First-principles data

compound; symmetry; case; method; remark; result
cubic InP; F-43m, no. 216; Fe replacing In, ground-state configuration in each charge state; DFT-HSE06; -; isotropic principal value of the elastic dipole (positive if it expands the crystal) (charge 0) -5.2 eV
cubic ZnSe; -; Co replacing Zn, ground-state configuration in each charge state; DFT-HSE06; not checked against measurements; isotropic principal value of the elastic dipole (positive if it expands the crystal) (charge 0) -0.4 eV
cubic BAs; -; Fe replacing B, ground-state configuration in each charge state; DD-r²SCAN; "the spin is unsure; not checked against measurements"; isotropic principal value of the elastic dipole (positive if it expands the crystal) (charge 0) 14.1 eV
zinc-blende ZnS; F-43m; interstitial Na, in the lowest form on its migration path; DFT-HSE06; not checked against measurements; isotropic principal value of the elastic dipole (positive if it expands the crystal) (charge +1, Fermi level at the valence band top) 7.5 eV
CaF2; Fm-3m; interstitial K, in the lowest form on its migration path; DFT-PBEsol; not checked against measurements; isotropic principal value of the elastic dipole (positive if it expands the crystal) (charge +1, Fermi level at the valence band top) 11.2 eV
zinc blende SiGe; F-43m, no. 216; Fe replacing Si, ordered alloy, lowest-energy configuration for each charge state; DD-r²SCAN; not checked against measurements; isotropic principal value of the elastic dipole (positive if it expands the crystal) (charge -1, Fermi level at the valence band top) 1.8 eV
rock-salt TaC; Fm-3m; Nb on Ta's site; DFT-r2SCAN; not checked against measurements; isotropic principal value of the elastic dipole (positive if it expands the crystal) 0.7 eV
zinc blende GaP; F-43m, no. 216; Ta replacing Ga, ground-state configuration in each charge state; DFT-HSE06; not checked against measurements; isotropic principal value of the elastic dipole (positive if it expands the crystal) (charge 0) 3.9 eV
zinc-blende AlAs; F-43m; Ga on Al's site next to a vacancy of Al, in the lowest form on its migration path; DFT-HSE06; "a rival form or path lies close; not checked against measurements"; isotropic principal value of the elastic dipole (positive if it expands the crystal) (charge -3, Fermi level at the valence band top) -4.4 eV